MoSeTe, sheet, double layer, interlayer rotation 180°, Te at the Se top site by rev-vdW-DF2 (remark: doubtful) -> VBM depth below vacuum 5.79 eV
GeScSbSe4, sheet, double layer, interlayer rotation 180°, Se at the Sb top site by PBE+D3(BJ) (remark: doubtful) -> VBM depth below vacuum 4.91 eV